Relaxed structures from a DFT study of these cases:
- tetrakis(ethylmethylamido)hafnium adsorbed on TiN(111), with a full layer of F in the places of the next N
- the reaction F* + Hf(NEtMe)4 → NEtMe* + HfF(NEtMe)3 (Hf(NEtMe)4 = tetrakis(ethylmethylamido)hafnium) on TiN(111), with a full layer of F in the places of the next N

They can include metastable forms and reference structures, such as a clean host or a free molecule. Learned potentials proposed many of the starting structures, and made any amorphous part.

A slab (C12F12H32HfN40O12Ti48), relaxed in r2SCAN+rVV10 with the first 48 atoms held:
157
Lattice="10.3475 0 0 -5.1737 8.9612 0 0 0 32.5" pbc="T T F"
O 1.725 0 6
O 6.898 0 6
O -0.862 1.494 6
O 4.312 1.494 6
O 1.725 2.987 6
O 6.898 2.987 6
O -0.862 4.481 6
O 4.312 4.481 6
O -3.449 5.974 6
O 1.725 5.974 6
O -0.862 7.468 6
O 4.312 7.468 6
Ti 3.449 0 6.95
Ti 8.623 0 6.95
Ti 0.862 1.494 6.95
Ti 6.036 1.494 6.95
Ti -1.725 2.987 6.95
Ti 3.449 2.987 6.95
Ti 0.862 4.481 6.95
Ti 6.036 4.481 6.95
Ti -1.725 5.974 6.95
Ti 3.449 5.974 6.95
Ti -4.312 7.468 6.95
Ti 0.862 7.468 6.95
N 0 0 8.17
N 5.174 0 8.17
N 2.587 1.494 8.17
N 7.761 1.494 8.17
N 0 2.987 8.17
N 5.174 2.987 8.17
N -2.587 4.481 8.17
N 2.587 4.481 8.17
N 0 5.974 8.17
N 5.174 5.974 8.17
N -2.587 7.468 8.17
N 2.587 7.468 8.17
Ti 1.725 0 9.389
Ti 6.898 0 9.389
Ti -0.862 1.494 9.389
Ti 4.312 1.494 9.389
Ti 1.725 2.987 9.389
Ti 6.898 2.987 9.389
Ti -0.862 4.481 9.389
Ti 4.312 4.481 9.389
Ti -3.449 5.974 9.389
Ti 1.725 5.974 9.389
Ti -0.862 7.468 9.389
Ti 4.312 7.468 9.389
N 3.448 0.001 10.62
N 0.863 1.493 10.619
N 6.036 1.493 10.622
N -1.725 2.988 10.621
N 3.449 2.985 10.619
N 0.862 4.481 10.622
N 6.037 4.481 10.619
N -1.725 5.972 10.619
N 3.449 5.975 10.62
N -4.312 7.468 10.622
N 0.862 7.466 10.619
N 3.449 8.96 10.619
Ti -0.001 0.005 11.87
Ti 2.585 1.495 11.87
Ti 7.765 1.493 11.871
Ti 0.001 2.985 11.868
Ti 5.173 2.992 11.866
Ti -2.588 4.482 11.87
Ti 2.591 4.481 11.869
Ti -0.002 5.978 11.872
Ti 5.174 5.972 11.871
Ti -2.583 7.467 11.868
Ti 2.586 7.47 11.866
Ti 0 8.959 11.869
N 1.725 0.004 13.088
N 4.309 1.494 13.087
N 9.485 1.491 13.067
N 1.726 2.982 13.077
N 6.899 2.989 13.087
N -0.867 4.482 13.09
N 4.312 4.479 13.066
N 1.723 5.976 13.087
N 6.898 5.969 13.078
N -0.862 7.463 13.067
N 4.309 7.468 13.089
N 1.727 8.957 13.075
Ti 8.619 0.013 14.167
Ti 0.843 1.499 14.167
Ti 6.041 1.484 14.165
Ti 3.449 3.001 14.162
Ti 8.632 2.968 14.17
Ti 0.865 4.467 14.165
Ti 6.021 4.481 14.165
Ti -1.732 5.989 14.17
Ti 3.453 5.956 14.165
Ti -4.304 7.46 14.167
Ti 0.848 7.475 14.162
Ti -1.717 8.938 14.165
F 5.177 0.01 15.426
F 2.594 1.489 15.391
F 7.758 1.495 15.433
F 0.003 2.993 15.434
F 5.172 2.977 15.414
F 2.58 4.478 15.43
F 7.754 4.477 15.4
F 0.007 5.973 15.406
F 5.179 5.982 15.414
F -2.591 7.477 15.438
F 2.58 7.469 15.395
F 5.174 8.955 15.416
H 3.552 6.023 17.338
H 1.752 0.449 17.538
H 5.386 4.461 17.476
H -0.448 7.326 17.494
H 2.575 2.801 17.571
H -1.538 4.511 17.694
H 0.432 1.572 17.811
H 0.098 5.165 17.845
H 3.913 8.487 17.798
H -1.364 8.705 18.091
H 2.268 7.944 18.168
C 1.342 1.154 18.277
C -0.733 4.727 18.401
C 3.76 6.4 18.352
C -0.889 7.769 18.397
C 2.353 2.277 18.503
C 5.532 4.81 18.509
C 3.317 7.848 18.454
N 5.159 6.204 18.669
H -0.383 3.783 18.825
H 6.586 4.649 18.756
H 3.286 1.88 18.909
H 3.138 5.78 19.022
N -1.842 6.891 19.044
H -0.056 8.029 19.071
H 1.969 3.018 19.206
H 4.934 4.151 19.159
N 0.992 0.413 19.477
C -1.227 5.657 19.509
H 3.427 8.223 19.475
Hf -3.776 7.383 19.562
H -0.7 1.575 19.979
H -1.954 5.117 20.128
H -0.378 5.89 20.177
C 0.228 1.19 20.431
H 0.783 2.053 20.823
H -0.051 0.565 21.282
H 4.639 5.629 21.394
N 6.308 6.873 21.504
H -2.565 8.298 21.879
C 5.354 5.99 22.135
H -1.552 6.076 22.448
C -3.143 7.544 22.435
H 5.822 5.112 22.6
H 4.79 6.512 22.924
C -2.168 6.623 23.164
H -3.734 8.108 23.176
H -2.695 5.898 23.785
H -1.51 7.2 23.816

A slab (C12F12H32HfN40O12Ti48), relaxed in r2SCAN+rVV10 with the first 48 atoms held:
157
Lattice="10.3475 0 0 -5.1737 8.9612 0 0 0 32.5" pbc="T T F"
O 1.725 0 6
O 6.898 0 6
O -0.862 1.494 6
O 4.312 1.494 6
O 1.725 2.987 6
O 6.898 2.987 6
O -0.862 4.481 6
O 4.312 4.481 6
O -3.449 5.974 6
O 1.725 5.974 6
O -0.862 7.468 6
O 4.312 7.468 6
Ti 3.449 0 6.95
Ti 8.623 0 6.95
Ti 0.862 1.494 6.95
Ti 6.036 1.494 6.95
Ti -1.725 2.987 6.95
Ti 3.449 2.987 6.95
Ti 0.862 4.481 6.95
Ti 6.036 4.481 6.95
Ti -1.725 5.974 6.95
Ti 3.449 5.974 6.95
Ti -4.312 7.468 6.95
Ti 0.862 7.468 6.95
N 0 0 8.17
N 5.174 0 8.17
N 2.587 1.494 8.17
N 7.761 1.494 8.17
N 0 2.987 8.17
N 5.174 2.987 8.17
N -2.587 4.481 8.17
N 2.587 4.481 8.17
N 0 5.974 8.17
N 5.174 5.974 8.17
N -2.587 7.468 8.17
N 2.587 7.468 8.17
Ti 1.725 0 9.389
Ti 6.898 0 9.389
Ti -0.862 1.494 9.389
Ti 4.312 1.494 9.389
Ti 1.725 2.987 9.389
Ti 6.898 2.987 9.389
Ti -0.862 4.481 9.389
Ti 4.312 4.481 9.389
Ti -3.449 5.974 9.389
Ti 1.725 5.974 9.389
Ti -0.862 7.468 9.389
Ti 4.312 7.468 9.389
N 3.451 -0.001 10.62
N 8.623 0 10.624
N 0.862 1.494 10.62
N 6.035 1.491 10.619
N -1.723 2.986 10.62
N 3.449 2.987 10.623
N 0.861 4.479 10.618
N 6.035 4.481 10.619
N -1.724 5.974 10.624
N 3.45 5.974 10.619
N 0.861 7.469 10.62
N 6.035 7.467 10.619
Ti 0.007 0.001 11.87
Ti 5.174 0.001 11.871
Ti 2.585 1.489 11.87
Ti 7.758 1.499 11.868
Ti 0.001 2.988 11.869
Ti 5.18 2.987 11.867
Ti 2.583 4.486 11.868
Ti 7.759 4.477 11.869
Ti 0.007 5.974 11.869
Ti 5.175 5.976 11.867
Ti -2.591 7.473 11.87
Ti 2.585 7.465 11.869
N -0.86 1.495 13.091
N 4.314 1.489 13.087
N 1.719 2.986 13.082
N 6.897 2.984 13.059
N -0.86 4.475 13.086
N 4.313 4.485 13.089
N 1.722 5.97 13.057
N 6.894 5.977 13.083
N -0.86 7.471 13.092
N 4.314 7.463 13.087
N -3.45 8.959 13.061
N 1.719 8.959 13.084
Ti 3.422 0 14.171
Ti 0.879 1.473 14.167
Ti 6.047 1.505 14.165
Ti 3.443 2.982 14.163
Ti 8.596 2.986 14.166
Ti 0.872 4.494 14.165
Ti 6.054 4.463 14.159
Ti -1.729 5.967 14.167
Ti 3.418 5.976 14.165
Ti 0.88 7.444 14.167
Ti -4.301 7.484 14.168
Ti 3.443 8.954 14.169
F -0.004 0.007 15.425
F 2.592 1.502 15.437
F 7.763 1.49 15.432
F -0.003 2.985 15.393
F 5.17 3.007 15.409
F -2.58 4.477 15.43
F 2.594 4.475 15.425
F -0.002 5.972 15.426
F 5.161 5.971 15.378
F -2.582 7.461 15.424
F 2.591 7.472 15.438
F 0 8.95 15.383
H 5.298 1.485 17.32
H 6.576 5.802 17.268
H 1.057 4.088 17.529
H 4.737 7.318 17.567
H 1.503 1.65 17.675
H -1.388 6.474 17.727
H 3.741 2.121 17.853
H 0.66 8.13 17.872
H -1.675 4.758 18.039
C 4.643 1.605 18.192
H -0.12 2.019 18.235
C -3.422 6.001 18.291
C -1.927 5.768 18.366
C 0.949 2.143 18.491
C 1.29 3.632 18.493
C 5.092 7.488 18.595
H 2.351 3.787 18.704
N -3.812 7.335 18.699
N 4.319 0.319 18.78
H 5.161 2.282 18.888
H 6.409 5.256 18.924
C 0.313 8.415 18.883
H 4.78 8.491 18.894
H 7.085 0.921 19.138
H 4.564 6.764 19.237
H 0.714 4.162 19.253
H -1.562 5.882 19.392
H 0.016 7.486 19.378
C 6.671 0.047 19.645
Hf -2.694 8.811 19.59
N 1.247 1.457 19.737
H 2.295 8.265 19.723
H -0.644 1.852 20.587
H 6.381 0.343 20.655
C 0.427 1.894 20.846
H 4.357 1.361 21.192
H 0.644 2.923 21.163
H -3.462 6.292 21.178
N -2.378 8.069 21.466
H 0.586 1.242 21.706
C -2.813 6.762 21.919
H -1.96 6.087 22.101
C 3.908 1.213 22.178
H 2.978 1.784 22.218
H -0.556 8.165 22.526
C -1.519 8.7 22.456
H 4.594 1.628 22.918
H -3.371 6.832 22.864
H -1.986 8.603 23.449

A slab (C12F12H32HfN40O12Ti48), relaxed in r2SCAN+rVV10 with the first 48 atoms held:
157
Lattice="10.3475 0 0 -5.1737 8.9612 0 0 0 32.5" pbc="T T F"
O 1.725 0 6
O 6.898 0 6
O -0.862 1.494 6
O 4.312 1.494 6
O 1.725 2.987 6
O 6.898 2.987 6
O -0.862 4.481 6
O 4.312 4.481 6
O -3.449 5.974 6
O 1.725 5.974 6
O -0.862 7.468 6
O 4.312 7.468 6
Ti 3.449 0 6.95
Ti 8.623 0 6.95
Ti 0.862 1.494 6.95
Ti 6.036 1.494 6.95
Ti -1.725 2.987 6.95
Ti 3.449 2.987 6.95
Ti 0.862 4.481 6.95
Ti 6.036 4.481 6.95
Ti -1.725 5.974 6.95
Ti 3.449 5.974 6.95
Ti -4.312 7.468 6.95
Ti 0.862 7.468 6.95
N 0 0 8.17
N 5.174 0 8.17
N 2.587 1.494 8.17
N 7.761 1.494 8.17
N 0 2.987 8.17
N 5.174 2.987 8.17
N -2.587 4.481 8.17
N 2.587 4.481 8.17
N 0 5.974 8.17
N 5.174 5.974 8.17
N -2.587 7.468 8.17
N 2.587 7.468 8.17
Ti 1.725 0 9.389
Ti 6.898 0 9.389
Ti -0.862 1.494 9.389
Ti 4.312 1.494 9.389
Ti 1.725 2.987 9.389
Ti 6.898 2.987 9.389
Ti -0.862 4.481 9.389
Ti 4.312 4.481 9.389
Ti -3.449 5.974 9.389
Ti 1.725 5.974 9.389
Ti -0.862 7.468 9.389
Ti 4.312 7.468 9.389
N 3.449 0 10.622
N 8.623 -0.001 10.62
N 0.862 1.492 10.618
N 6.036 1.494 10.621
N -1.725 2.987 10.622
N 3.45 2.986 10.619
N 0.861 4.481 10.621
N 6.036 4.48 10.619
N -1.724 5.973 10.62
N 3.449 5.975 10.622
N 0.862 7.466 10.619
N 6.035 7.467 10.62
Ti 0.001 0.002 11.867
Ti 2.584 1.497 11.872
Ti 7.761 1.491 11.874
Ti 0.004 2.986 11.867
Ti 5.175 2.991 11.866
Ti -2.589 4.485 11.868
Ti 2.587 4.479 11.866
Ti 0 5.976 11.873
Ti 5.178 5.973 11.874
Ti -2.587 7.465 11.867
Ti 2.585 7.472 11.868
Ti 0.005 8.96 11.867
N 1.723 0.001 13.083
N 4.311 1.496 13.088
N 9.485 1.489 13.076
N 1.724 2.982 13.069
N 6.896 2.987 13.084
N -0.863 4.483 13.091
N 4.315 4.48 13.075
N 1.72 5.975 13.085
N 6.897 5.971 13.071
N -0.86 7.461 13.075
N 4.312 7.469 13.091
N 1.725 8.958 13.07
Ti 8.61 0.004 14.169
Ti 0.853 1.499 14.163
Ti 6.043 1.479 14.166
Ti 3.436 3.002 14.161
Ti 8.624 2.976 14.167
Ti 0.874 4.461 14.167
Ti 6.037 4.485 14.166
Ti -1.744 5.98 14.17
Ti 3.444 5.961 14.166
Ti -4.298 7.458 14.167
Ti 0.861 7.479 14.165
Ti -1.721 8.944 14.161
F 5.167 0.008 15.426
F 2.594 1.494 15.393
F 7.759 1.498 15.433
F 0.001 2.981 15.424
F 5.165 2.98 15.403
F -2.583 4.475 15.416
F 2.583 4.481 15.438
F 0.001 5.972 15.39
F 5.177 5.982 15.409
F -2.583 7.476 15.44
F 2.585 7.463 15.416
F 5.173 8.957 15.408
H 2.349 0.07 17.501
H 6.107 3.867 17.519
H 4.139 5.229 17.469
H -0.917 4.256 17.601
H 0.229 7.133 17.561
H 1.002 1.173 17.709
H 3.179 2.4 17.68
H 0.713 4.922 17.746
H 4.329 7.741 17.754
H -0.79 8.447 18.131
C 1.876 0.744 18.23
C -0.105 4.459 18.302
H 2.759 7.099 18.267
C 4.38 5.689 18.441
C -0.29 7.528 18.445
C 6.285 4.261 18.53
C 3.829 7.101 18.486
C 2.856 1.866 18.577
H 0.26 3.506 18.692
H 7.361 4.193 18.715
N 5.809 5.627 18.671
N -1.239 6.586 19.003
H 3.74 1.462 19.077
H 2.401 2.598 19.245
H 5.781 3.581 19.235
H 3.857 5.068 19.191
H 0.484 7.807 19.178
C -0.596 5.354 19.439
N -3.734 8.919 19.371
Hf -3.208 6.954 19.486
H 3.97 7.55 19.473
H -0.315 1.067 19.768
H -1.305 4.789 20.057
H 0.255 5.59 20.101
C 0.586 0.692 20.281
H 1.088 1.559 20.732
H 0.261 0.043 21.096
H 5.362 5.118 21.388
N -3.43 6.506 21.448
H -2.094 8.07 21.781
C 6.046 5.563 22.113
H -0.859 5.966 22.345
C -2.585 7.27 22.355
H 6.591 4.744 22.601
H 5.442 6.057 22.889
C -1.512 6.453 23.071
H -3.214 7.782 23.103
H -1.954 5.683 23.705
H -0.901 7.096 23.708

A slab (C12F12H32HfN40O12Ti48), relaxed in r2SCAN+rVV10 with the first 48 atoms held:
157
Lattice="10.3475 0 0 -5.1737 8.9612 0 0 0 32.5" pbc="T T F"
O 1.725 0 6
O 6.898 0 6
O -0.862 1.494 6
O 4.312 1.494 6
O 1.725 2.987 6
O 6.898 2.987 6
O -0.862 4.481 6
O 4.312 4.481 6
O -3.449 5.974 6
O 1.725 5.974 6
O -0.862 7.468 6
O 4.312 7.468 6
Ti 3.449 0 6.95
Ti 8.623 0 6.95
Ti 0.862 1.494 6.95
Ti 6.036 1.494 6.95
Ti -1.725 2.987 6.95
Ti 3.449 2.987 6.95
Ti 0.862 4.481 6.95
Ti 6.036 4.481 6.95
Ti -1.725 5.974 6.95
Ti 3.449 5.974 6.95
Ti -4.312 7.468 6.95
Ti 0.862 7.468 6.95
N 0 0 8.17
N 5.174 0 8.17
N 2.587 1.494 8.17
N 7.761 1.494 8.17
N 0 2.987 8.17
N 5.174 2.987 8.17
N -2.587 4.481 8.17
N 2.587 4.481 8.17
N 0 5.974 8.17
N 5.174 5.974 8.17
N -2.587 7.468 8.17
N 2.587 7.468 8.17
Ti 1.725 0 9.389
Ti 6.898 0 9.389
Ti -0.862 1.494 9.389
Ti 4.312 1.494 9.389
Ti 1.725 2.987 9.389
Ti 6.898 2.987 9.389
Ti -0.862 4.481 9.389
Ti 4.312 4.481 9.389
Ti -3.449 5.974 9.389
Ti 1.725 5.974 9.389
Ti -0.862 7.468 9.389
Ti 4.312 7.468 9.389
N 3.45 0 10.619
N 8.623 0 10.621
N 0.862 1.494 10.619
N 6.035 1.493 10.62
N -1.724 2.986 10.619
N 3.449 2.987 10.622
N 0.862 4.48 10.62
N 6.036 4.481 10.619
N -1.724 5.974 10.622
N 3.45 5.974 10.619
N 0.861 7.468 10.619
N 6.035 7.466 10.62
Ti 0.004 0.001 11.868
Ti 5.174 0.001 11.868
Ti 2.586 1.492 11.871
Ti 7.76 1.497 11.87
Ti 0.001 2.988 11.867
Ti 5.178 2.989 11.869
Ti 2.587 4.485 11.868
Ti 7.76 4.478 11.868
Ti 0.004 5.975 11.87
Ti 5.174 5.974 11.87
Ti -2.587 7.472 11.868
Ti 2.586 7.466 11.867
N -0.861 1.495 13.086
N 4.312 1.49 13.086
N 1.723 2.985 13.083
N 6.898 2.985 13.066
N -0.861 4.477 13.083
N 4.314 4.484 13.089
N 1.723 5.973 13.065
N 6.895 5.972 13.082
N -0.861 7.47 13.087
N 4.313 7.464 13.083
N -3.45 8.96 13.064
N 1.721 8.96 13.082
Ti 0.869 1.476 14.164
Ti 6.042 1.502 14.166
Ti 3.448 2.986 14.168
Ti 8.606 2.985 14.165
Ti 0.869 4.487 14.163
Ti 6.047 4.462 14.168
Ti -1.73 5.969 14.165
Ti 3.428 5.975 14.167
Ti -4.303 7.477 14.161
Ti 0.871 7.453 14.164
Ti -1.744 8.958 14.166
Ti 3.446 8.956 14.166
F 2.587 1.505 15.418
F 7.764 1.491 15.424
F 0 2.981 15.397
F 5.172 2.987 15.424
F -2.574 4.482 15.425
F 2.593 4.48 15.427
F -0.004 5.976 15.418
F 5.175 5.975 15.386
F -2.587 7.462 15.426
F 2.583 7.476 15.427
F -0.001 8.956 15.4
F 5.169 8.955 15.421
H 1.253 4.35 17.439
H 2.859 0.24 17.5
H 4.212 6.704 17.515
H 5.015 1.319 17.621
H 0.779 1.633 17.716
H 6.357 4.373 17.68
H 6.415 6.14 17.684
H -0.415 3.981 17.888
H 0.215 5.635 18.053
C 0.469 4.572 18.177
H 2.601 6.395 18.158
H -4.657 8.919 18.226
C 6.507 5.252 18.313
C 3.659 6.451 18.43
C 2.546 0.645 18.476
C 1.049 0.882 18.464
C 4.733 1.581 18.652
H -2.818 5.226 18.701
N 3.309 1.837 18.78
H 5.324 2.461 18.931
N 4.102 5.209 19.03
H 3.777 7.3 19.123
H -2.387 8.814 19.209
H 5.056 0.751 19.301
H 0.695 1.239 19.435
N 0.928 4.24 19.51
C 5.493 5.262 19.455
Hf 2.871 3.663 19.606
H -0.909 6.325 19.898
H 5.692 4.408 20.115
H 5.659 6.162 20.073
H -0.99 3.827 20.249
C -0.09 4.402 20.531
C -0.487 5.854 20.788
H 0.384 6.437 21.097
H 3.751 1.336 21.507
H 0.286 3.961 21.458
N 3.269 3.352 21.566
H -1.24 5.914 21.578
H 3.173 5.432 21.835
C 3.55 2.107 22.257
C 3.305 4.52 22.428
H 1.506 1.476 22.576
H 4.469 2.215 22.857
H 4.27 4.606 22.95
C 2.415 1.632 23.162
H 2.514 4.515 23.19
H 2.678 0.689 23.647
H 2.194 2.357 23.946

A slab (C12F12H32HfN40O12Ti48), relaxed in r2SCAN+rVV10 with the first 48 atoms held:
157
Lattice="10.3475 0 0 -5.1737 8.9612 0 0 0 32.5" pbc="T T F"
O 1.725 0 6
O 6.898 0 6
O -0.862 1.494 6
O 4.312 1.494 6
O 1.725 2.987 6
O 6.898 2.987 6
O -0.862 4.481 6
O 4.312 4.481 6
O -3.449 5.974 6
O 1.725 5.974 6
O -0.862 7.468 6
O 4.312 7.468 6
Ti 3.449 0 6.95
Ti 8.623 0 6.95
Ti 0.862 1.494 6.95
Ti 6.036 1.494 6.95
Ti -1.725 2.987 6.95
Ti 3.449 2.987 6.95
Ti 0.862 4.481 6.95
Ti 6.036 4.481 6.95
Ti -1.725 5.974 6.95
Ti 3.449 5.974 6.95
Ti -4.312 7.468 6.95
Ti 0.862 7.468 6.95
N 0 0 8.17
N 5.174 0 8.17
N 2.587 1.494 8.17
N 7.761 1.494 8.17
N 0 2.987 8.17
N 5.174 2.987 8.17
N -2.587 4.481 8.17
N 2.587 4.481 8.17
N 0 5.974 8.17
N 5.174 5.974 8.17
N -2.587 7.468 8.17
N 2.587 7.468 8.17
Ti 1.725 0 9.389
Ti 6.898 0 9.389
Ti -0.862 1.494 9.389
Ti 4.312 1.494 9.389
Ti 1.725 2.987 9.389
Ti 6.898 2.987 9.389
Ti -0.862 4.481 9.389
Ti 4.312 4.481 9.389
Ti -3.449 5.974 9.389
Ti 1.725 5.974 9.389
Ti -0.862 7.468 9.389
Ti 4.312 7.468 9.389
N 3.449 -0.001 10.619
N 8.622 0.001 10.62
N 0.862 1.493 10.622
N 6.037 1.493 10.619
N 3.448 2.987 10.62
N 8.622 2.986 10.619
N 0.863 4.48 10.619
N 6.036 4.481 10.622
N -1.725 5.974 10.62
N 3.449 5.973 10.619
N -4.311 7.467 10.619
N 0.862 7.468 10.622
Ti 5.174 0.003 11.871
Ti 2.59 1.494 11.87
Ti 7.76 1.496 11.868
Ti -0.001 2.992 11.868
Ti 5.174 2.984 11.867
Ti -2.583 4.481 11.87
Ti 2.587 4.481 11.87
Ti 0 5.972 11.869
Ti 5.172 5.979 11.868
Ti -2.587 7.47 11.867
Ti 2.591 7.468 11.868
Ti -5.174 8.959 11.871
N 6.897 0.002 13.089
N 4.311 1.491 13.068
N 9.482 1.493 13.084
N 1.725 2.989 13.09
N 6.9 2.983 13.079
N -0.863 4.477 13.067
N 4.306 4.482 13.082
N -3.449 5.975 13.089
N 1.725 5.971 13.078
N -0.864 7.47 13.083
N 4.311 7.466 13.068
N -3.447 8.956 13.081
Ti 3.45 0.01 14.166
Ti 0.863 1.484 14.167
Ti 6.019 1.498 14.167
Ti -1.723 2.993 14.165
Ti 3.46 2.97 14.167
Ti 0.844 4.485 14.165
Ti 6.031 4.47 14.162
Ti -1.711 5.96 14.163
Ti 3.449 5.986 14.164
Ti 0.862 7.458 14.167
Ti 6.019 7.469 14.167
Ti 3.456 8.945 14.165
F -0.004 0.011 15.417
F 2.586 1.494 15.426
F 7.76 1.49 15.4
F -0.001 2.984 15.418
F 5.176 2.992 15.435
F 2.59 4.483 15.394
F 7.752 4.49 15.411
F 0.004 5.978 15.433
F 5.168 5.959 15.414
F -2.579 7.461 15.395
F 2.585 7.47 15.43
F 0.004 8.959 15.42
H -4.105 7.223 17.342
H 1.492 2.905 17.415
H 7.454 3.065 17.465
H -0.721 4.331 17.581
H -2.17 8.476 17.68
H 7.462 0.592 17.835
H 4.679 7.893 17.765
H 3.103 3.282 18.012
H 1.845 4.538 17.99
H -2.097 5.33 18.063
C 2.032 3.471 18.186
C 5.67 7.661 18.173
C -1.5 4.457 18.337
C 7.974 3.219 18.424
N -4.033 8.891 18.604
C -2.586 8.755 18.66
C 7.87 0.857 18.822
N 8.723 2.032 18.775
H 5.061 5.698 18.872
H 3.051 0.739 18.958
H 7.175 3.385 19.168
H 3.251 8.941 19.187
H -1.009 4.66 19.292
C 5.518 6.609 19.271
H -2.254 7.989 19.379
H 7.02 0.997 19.51
Hf 0.233 1.56 19.476
N 1.581 3.078 19.506
H 6.485 6.336 19.701
H 4.29 3.54 19.917
H 4.887 6.986 20.081
H 2.183 4.884 20.381
C 2.229 3.801 20.584
C 3.684 3.396 20.814
H 3.746 2.343 21.099
N -0.065 1.082 21.424
H 1.9 0.346 21.514
H 1.66 3.627 21.502
H 4.131 3.994 21.611
H 8.413 1.946 21.66
H 2.893 8.416 21.701
C 0.997 0.391 22.132
C 9.089 1.293 22.223
H -4.432 8.317 22.394
C 8.346 0.012 22.598
H 1.264 0.915 23.062
H -0.996 1.836 23.146
H 7.435 0.247 23.152
H 3.781 8.321 23.225

A slab (C12F12H32HfN40O12Ti48), relaxed in r2SCAN+rVV10 with the first 48 atoms held:
157
Lattice="10.3475 0 0 -5.1737 8.9612 0 0 0 32.5" pbc="T T F"
O 1.725 0 6
O 6.898 0 6
O -0.862 1.494 6
O 4.312 1.494 6
O 1.725 2.987 6
O 6.898 2.987 6
O -0.862 4.481 6
O 4.312 4.481 6
O -3.449 5.974 6
O 1.725 5.974 6
O -0.862 7.468 6
O 4.312 7.468 6
Ti 3.449 0 6.95
Ti 8.623 0 6.95
Ti 0.862 1.494 6.95
Ti 6.036 1.494 6.95
Ti -1.725 2.987 6.95
Ti 3.449 2.987 6.95
Ti 0.862 4.481 6.95
Ti 6.036 4.481 6.95
Ti -1.725 5.974 6.95
Ti 3.449 5.974 6.95
Ti -4.312 7.468 6.95
Ti 0.862 7.468 6.95
N 0 0 8.17
N 5.174 0 8.17
N 2.587 1.494 8.17
N 7.761 1.494 8.17
N 0 2.987 8.17
N 5.174 2.987 8.17
N -2.587 4.481 8.17
N 2.587 4.481 8.17
N 0 5.974 8.17
N 5.174 5.974 8.17
N -2.587 7.468 8.17
N 2.587 7.468 8.17
Ti 1.725 0 9.389
Ti 6.898 0 9.389
Ti -0.862 1.494 9.389
Ti 4.312 1.494 9.389
Ti 1.725 2.987 9.389
Ti 6.898 2.987 9.389
Ti -0.862 4.481 9.389
Ti 4.312 4.481 9.389
Ti -3.449 5.974 9.389
Ti 1.725 5.974 9.389
Ti -0.862 7.468 9.389
Ti 4.312 7.468 9.389
N 3.449 0 10.624
N 8.624 -0.001 10.62
N 0.862 1.492 10.619
N 6.035 1.494 10.62
N -1.724 2.987 10.624
N 3.451 2.987 10.619
N 0.861 4.482 10.619
N 6.035 4.479 10.618
N -1.723 5.974 10.62
N 3.449 5.974 10.624
N -4.312 7.469 10.62
N 0.862 7.467 10.619
Ti 0.001 0.004 11.868
Ti 5.18 0 11.869
Ti 2.584 1.499 11.869
Ti 7.759 1.49 11.868
Ti 0.006 2.987 11.871
Ti 5.175 2.989 11.87
Ti -2.589 4.486 11.868
Ti 2.586 4.478 11.868
Ti 0 5.977 11.867
Ti 5.18 5.974 11.868
Ti -2.588 7.465 11.872
Ti 2.585 7.473 11.873
N 1.72 0 13.085
N -0.859 1.488 13.084
N 4.314 1.497 13.091
N 1.724 2.983 13.062
N 6.891 2.988 13.084
N -0.86 4.484 13.091
N 4.314 4.477 13.083
N 1.72 5.975 13.084
N 6.898 5.972 13.062
N -0.859 7.462 13.086
N 4.313 7.472 13.09
N 1.724 8.959 13.063
Ti 8.599 0.003 14.169
Ti 0.869 1.505 14.167
Ti 6.051 1.472 14.168
Ti 3.425 2.991 14.165
Ti 8.617 2.979 14.162
Ti 0.879 4.462 14.164
Ti 6.042 4.497 14.165
Ti -1.75 5.975 14.169
Ti 3.446 5.968 14.167
Ti -4.3 7.448 14.167
Ti 0.871 7.482 14.168
Ti -1.727 8.953 14.166
F 2.589 1.489 15.424
F 7.765 1.501 15.437
F -0.01 2.998 15.414
F 5.177 2.991 15.385
F 2.593 4.488 15.434
F 7.756 4.465 15.421
F 0.008 5.969 15.387
F 5.169 5.976 15.431
F -2.589 7.481 15.423
F 2.593 7.464 15.428
F -0.003 8.96 15.425
F 5.173 8.959 15.393
H -1.487 5.733 17.341
H 4.127 1.398 17.408
H -0.173 1.576 17.464
H 1.996 2.842 17.573
H 0.476 6.926 17.681
H -3.031 6.411 17.816
H 5.771 1.734 17.935
H 5.011 8.055 17.867
H 4.543 3.019 17.975
H 0.625 3.849 18.05
C 4.714 1.946 18.158
C -2.033 6.161 18.194
C 1.218 2.975 18.328
C 0.34 1.742 18.425
N -1.363 7.375 18.633
C 0.082 7.215 18.666
N 1.08 0.556 18.798
H 7.697 4.193 18.873
C 5.393 8.348 18.856
H 0.565 8.154 18.952
H -0.466 1.921 19.159
H 1.711 3.182 19.282
C -2.168 5.089 19.276
H 5.931 7.479 19.265
H 0.414 6.447 19.382
Hf 2.935 0.068 19.496
N 4.315 1.557 19.495
H 4.526 8.514 19.514
H -1.193 4.792 19.67
H 7.049 1.862 19.788
H -2.769 5.458 20.111
H 5.037 3.334 20.338
C 5.038 2.251 20.544
C 6.481 1.775 20.716
H 6.501 0.729 21.029
H 4.5 2.107 21.485
H 7 2.368 21.473
H -0.69 7.583 21.513
N -2.532 8.591 21.455
H 0.666 0.258 21.577
C -1.519 7.846 22.178
C -3.711 8.887 22.25
H -1.921 6.904 22.584
H -4.071 7.965 22.737
H 1.999 1.935 22.846
H -1.092 8.412 23.017
C 1.683 1 23.313
H 0.76 1.187 23.867
H 2.448 0.705 24.033
